Q: What does PET-OMat-S (machine-learned potential) give for Nb₃Cu intermetallic (Pm3̄m)?
A: The elastic modulus C11 is 100.9 GPa, the elastic modulus C12 is 182.4 GPa and the elastic modulus C44 is 42.22 GPa.